DFT results

Cs3AuC4N4 (R3c, #161) / DFT-PBEsol / formation energy -0.1 eV per atom
InAl5As3Sb3 (P3m1) / hybrid DFT (HSE06) / formation energy -0.4 eV per atom
Sc4As3Se (Cmmm, #65) / PET-MAD-S 1.6 (machine-learned potential) / formation energy -1.7 eV per atom
Hg4MgS4Te (Imm2, #44) / r2SCAN+SOC (remark: doubtful: it includes the strain energy of another functional's geometry) / formation energy -0.5 eV per atom
Sc2MoAl5 (I4mm) / MS-PBEl (remark: doubtful: it includes the strain energy of another functional's geometry) / formation energy -0.3 eV per atom
InAl3N3As (P3m1, #156) / BEEF-vdW / formation energy -0.5 eV per atom
Ba2Sr2ZnAu (P-4m2, #115) / MACE-MPA-0 (machine-learned potential) / formation energy -0.3 eV per atom
In8PAs6Sb (R3m, #160) / DFT (r2SCAN) / formation energy -0.4 eV per atom
Nb5TaSn2 (P-4m2, #115) / hybrid DFT (HSE06) (remark: doubtful: it includes the strain energy of another functional's geometry) / formation energy -0.2 eV per atom
Ba2Sb2O2Te3 (C2/m) / MACE-MPA-0 (machine-learned potential) / formation energy -1.4 eV per atom
VSeCl (C2/m) / HSE06+D3(BJ) / formation energy -1.1 eV per atom
Sn5SSe4 (C2/m) / hybrid DFT (HSE06) / formation energy -0.4 eV per atom
Sc2Fe2Al (Immm, #71) / DFT (r2SCAN) (remark: doubtful) / formation energy -0.1 eV per atom
Ba3P6N8O6 (P-3) / DFT-PBEsol / formation energy -1.7 eV per atom
CaAlNbIr2 (I-4m2, #119) / r2SCAN-L / formation energy -0.7 eV per atom
Na2In2S3Te (C2, #5) / DFT (LDA) / formation energy -0.8 eV per atom
RuIn2 (Fddd, #70) / r2SCAN+rVV10 (remark: doubtful: it includes the strain energy of another functional's geometry) / formation energy 0.0 eV per atom
Y3Tl3ZrTe8 (R-3m, #166) / hybrid DFT (HSE06) (remark: doubtful: it includes the strain energy of another functional's geometry) / formation energy -1.2 eV per atom
Cu2TlGaS4 (I-4, #82) / WC / formation energy -0.4 eV per atom
Ru3RhAl4 (Pmmm, #47) / DFT (r2SCAN) / formation energy -0.9 eV per atom
Na2GeBrCl3 (Amm2) / hybrid DFT (HSE06) / formation energy -1.4 eV per atom
Zr3S4Se2 (Cm, #8) / rVV10 / formation energy -1.6 eV per atom
MgZn3Te4 (R3m, #160) / MACE-MPA-0+D3(BJ) (machine-learned potential) / formation energy -0.5 eV per atom
GaAl4As3P2 (R3m) / hybrid DFT (HSE06) (remark: doubtful: it includes the strain energy of another functional's geometry) / formation energy -0.6 eV per atom
TaNi5 (Cmmm, #65) / hybrid DFT (HSE06) / formation energy -0.1 eV per atom
Cd5Se4Te (R3m, #160) / DFT (r2SCAN) / formation energy -0.7 eV per atom
Cd2MgSTe2 (P3m1) / PET-OMat-S (machine-learned potential) / formation energy -0.6 eV per atom
Na2TlBiI4Br2 (P1, #1) / vdW-DF-C09 (remark: doubtful: it includes the strain energy of another functional's geometry) / formation energy -1.2 eV per atom
Sr2ZnCd3Ga2Si2 (C2, #5) / DFT (r2SCAN) / formation energy -0.4 eV per atom
In3Al4P6As (R3m, #160) / optB88-vdW (remark: doubtful: it includes the strain energy of another functional's geometry) / formation energy -0.5 eV per atom
Ga2SbTe3Se (Cm) / DFT (r2SCAN) / formation energy -0.3 eV per atom
Ca2Cu3Si (R-3m, #166) / vdW-DF2 / formation energy -0.3 eV per atom